First-principles data

monoclinic hafnium(IV) oxide, Hf-site Ru, charge 0, spin 1, about C1 symmetry, nucleus: O with 1 Ru at 2.11 Å and 3 Hf at 2.15 to 2.27 Å, 2.11 Å from the atom with the most spin / HSE06 / p-orbital spin population in the atom's PAW sphere 0.030 electrons